Calculated properties

DFT-r2SCAN predicts that the (010) surface of YSc2N3 (C2/m) (4.9 Å film) has a specific surface energy of 2.8 J/m².
DFT-PBE gives the (100) surface of IrO2 (iridium oxide) (P4_2/mnm) (4.5 Å film) a specific surface energy of 1.8 J/m².
DFT-PBEsol predicts that the (11-20) surface of ordered Ga0.5Al0.5P (R3m) (5.8 Å film) (remark: doubtful: it includes the strain energy of another functional's geometry) has a specific surface energy of 1.0 J/m².
DFT-PBEsol predicts that the (10-10) surface of wurtzite magnesium telluride (P6_3mc) (4.0 Å film) has a specific surface energy of 0.3 J/m².
PBE+D3(BJ) gives the (001) surface of rock-salt zinc oxide (Fm-3m) (8.5 Å film) a specific surface energy of 1.0 J/m².
DFT-PBE predicts that the (010) surface of Y2ScInN4 (Cm) (5.1 Å film) has a specific surface energy of 2.2 J/m².
PBE+D3(BJ) predicts that the (101) surface of LaCuSbO (P4/nmm) (7.6 Å film) (remark: doubtful: it includes the strain energy of another functional's geometry) has a specific surface energy of 0.9 J/m².
MEAM (force field) predicts that the (010) surface of Mn2Fe3 (Fmmm) (3.9 Å film) has a specific surface energy of 2.0 J/m².
DFT-PBEsol gives the (100) surface of In5As4Sb (I-4m2) (8.8 Å film) a specific surface energy of 0.5 J/m².
PET-OMat-S (machine-learned potential) gives the (10-10) surface of Mn2P (dimanganese phosphide) (P-62m) (20.8 Å film) a specific surface energy of 2.0 J/m².
DFT-PBE predicts that the (100) surface of ordered W0.5Mo0.5 (Cmmm) (7.9 Å film) has a specific surface energy of 3.7 J/m².
DFT-PBEsol predicts that the (010) surface of Ti3CN2 (Immm) (8.5 Å film) has a specific surface energy of 1.6 J/m².
MACE-MPA-0 (machine-learned potential) gives the (110) surface of RuO2 (ruthenium dioxide) (I4_1/amd) (5.4 Å film) a specific surface energy of 1.2 J/m².
DFT (LDA) predicts that the (010) surface of ordered GeS0.5Te0.5 (Cm) (4.0 Å film) (remark: doubtful: it includes the strain energy of another functional's geometry) has a specific surface energy of 0.4 J/m².
SevenNet-0 (machine-learned potential) gives the (100) surface of vanadium dioxide(R) (11.5 Å film) a specific surface energy of 0.6 J/m².
CHGNet 0.3.0 (machine-learned potential) predicts that the (100) surface of In3P2As (Imm2) (6.3 Å film) has a specific surface energy of 0.2 J/m².
DFT-PBEsol gives the (110) surface of β-lithium aluminide (Fd-3m) (4.5 Å film) a specific surface energy of 0.8 J/m².
PBE+rVV10L gives the (101) surface of L10 MnGa (P4/mmm) (8.7 Å film) (remark: doubtful: it includes the strain energy of another functional's geometry) a specific surface energy of 1.6 J/m².
DFT-PBEsol predicts that the (001) surface of InGaAlN3 (P2_1) (9.8 Å film) has a specific surface energy of 2.0 J/m².
DFT-PBE gives the (100) surface of Te5Se (P2) (5.8 Å film) a specific surface energy of 0.3 J/m².
CHGNet 0.3.0 (machine-learned potential) gives the (100) surface of Y3Ru (Pnma) (3.6 Å film) a specific surface energy of 1.0 J/m².
DFT-PBEsol gives the (110) surface of rock-salt calcium selenide (Fm-3m) (10.4 Å film) a specific surface energy of 0.9 J/m².
DFT (LDA) predicts that the (11-20) surface of InBSb2 (P3m1) (8.1 Å film) (remark: doubtful: it includes the strain energy of another functional's geometry) has a specific surface energy of 0.3 J/m².
SCAN predicts that the (001) surface of beta-TaNO (P21/c) (10.1 Å film) (remark: doubtful: it includes the strain energy of another functional's geometry) has a specific surface energy of 1.8 J/m².
PET-MAD-S 1.6 (machine-learned potential) gives the (10-10) surface of ZrTiN2 (R-3m) (3.6 Å film) a specific surface energy of 2.9 J/m².
MACE-MPA-0+D3(BJ) (machine-learned potential) predicts that the (10-11) surface of GeS2 (germanium disulfide) (P3_221) (8.0 Å film) has a specific surface energy of 0.5 J/m².
DFT-PBEsol gives the (110) surface of B1 chromium nitride (4.3 Å film) (remark: not the ground state) a specific surface energy of 2.3 J/m².
r²SCAN+SOC predicts that the (110) surface of Li2AuGa (F-43m) (8.7 Å film) (remark: doubtful: it includes the strain energy of another functional's geometry) has a specific surface energy of 0.9 J/m².
As measured, ZnSe (F-43m) has a surface energy of 0.6 J/m² ((110) face, fracture energy, fracture experiments). DFT (LDA) predicts that the (10-10) surface of 4H-zinc selenide (10.3 Å film) (remark: doubtful: it includes the strain energy of another functional's geometry) has a specific surface energy of 0.7 J/m².
DFT-PBE gives the (11-20) surface of 1H-CaAlSi (8.4 Å film) a specific surface energy of 1.0 J/m².
DFT-PBE gives the (001) surface of rock-salt AgCl (Fm-3m) (8.4 Å film) a specific surface energy of 0.1 J/m².
DFT-PBE predicts that the (001) surface of pyrite-type rhodium diselenide (Pa-3) (6.1 Å film) has a specific surface energy of 0.5 J/m².